Q: What does DFT-PBEsol give for a Cl substitutional on O (Cl_O) (6-fold site) in Bi4Ca10O3 (I4/mmm) (1/6 substitution) (remark: doubtful)?
A: The substitution energy E_sub is 3.71 eV.

Task: estimate the hybrid DFT (HSE06) result for Ga3Al3S6Te2Se (Cm).
Answer: average distance d_avg from Se to the 2 nearest atoms 2.322 Å and average distance d_avg from Te to the 2 nearest atoms 2.523 Å

Task: estimate the HLE17 result for H2MnPO5 (P-1).
Answer: total spin magnetic moment of the cell 15.98 Bohr magnetons and largest atomic spin magnetic moment 3.886 Bohr magnetons

Task: estimate the DFT (r2SCAN) result for Y substituting for Hf (site 2 of 2) in Hf2Pt3Ni3 (P63/mmc) (1 in 12).
Answer: substitution energy E_sub 0.50 eV

Q: What does DFT (LDA) give for the AlCu2Ti (10-10) surface (P6_3/mmc) (3.5 Å thick)?
A: The DOS near EF (about ±0.2 eV) is 1.177 states/eV per atom.

Task: estimate the hybrid DFT (HSE06) result for Sn3La5O (P6_3/mcm).
Answer: DOS near EF (about ±0.4 eV) 0.403 states/eV per atom

Task: estimate the hybrid DFT (HSE06) result for a Ti substitutional on Sc (Ti_Sc) (next to 6 C) in Al2ScCNO (R-3m) (1/6 substitution) (remark: doubtful: it includes the strain energy of another functional's geometry).
Answer: substitution energy E_sub 0.76 eV

Q: What does DFT (LDA) give for the Ni2Sc3Mg (110) surface (P4/mmm) (6.7 Å thick)?
A: The WF is 3.59 eV.

Q: What does MACE-MPA-0 (machine-learned potential) give for the (010) surface of K2SrCd2O4 (C2/m) (3.7 Å film)?
A: The specific surface energy is 0.55 J m-2.

Q: What does DFT (r2SCAN) give for the Al2In2N3P (11-20) surface (P3m1) (5.1 Å thick)?
A: The average nearest-neighbor distance is 1.995 Å, the slab thickness between the outermost nuclei is 4.803 Å and the shortest interatomic distance is 1.786 Å.

Task: estimate the DFT (r2SCAN) result for ordered Al0.75Ga0.25P0.25Sb0.75 (Pm).
Answer: average distance d_avg from Ga to the 4 nearest atoms 2.568 Å and average distance d_avg from Al to the 4 nearest atoms 2.615 Å

Task: estimate the vdW-DF2 result for the SnRhIrLaP (100) surface (P4/nmm) (6.2 Å thick).
Answer: DOS near EF (about ±0.2 eV) 0.657 states/eV per atom

Task: estimate the DFT-PBEsol result for a B substitutional on Ge (B_Ge) (site 3 of 4) in a sheet of ordered GeS0.25Se0.75 (1/16 substitution).
Answer: lattice parameter along the a axis 3.809 Å, cell length b 8.363 Å, height difference Δz between the highest and lowest atoms 2.636 Å, mean dopant-site bond length (CN = 3) 1.990 Å and per-atom area change ΔA/A0 0.609 %

Q: What does SCAN+rVV10 give for a neutral Au-on-Al antisite in Hf3Au2Al (Fd-3m) (24-atom cell, from the pure elements)?
A: The formation enthalpy is 0.94 eV.

Q: What does DFT (r2SCAN) give for the WTi2ZrN2 (010) surface (Amm2) (10.4 Å thick)?
A: The DOS near EF (about ±0.2 eV) is 0.672 states/eV per atom.

Task: estimate the r2SCAN+D3(BJ) result for a free-standing 2D crystal of NdBr3 (Cmcm) (1 monolayer).
Answer: electron affinity (EA) 6.05 eV